| formula | symmetry | method | stiffness coefficient c11 [GPa] | stiffness coefficient c12 [GPa] | stiffness coefficient c13 [GPa] | stiffness coefficient c22 [GPa] | stiffness coefficient c23 [GPa] | stiffness coefficient c33 [GPa] |
|---|---|---|---|---|---|---|---|---|
| KV2Br6 | C2/m, No. 12 | r2SCAN+U+rVV10 | 45.6 | 20.0 | 14.9 | 48.7 | 14.3 | 17.4 |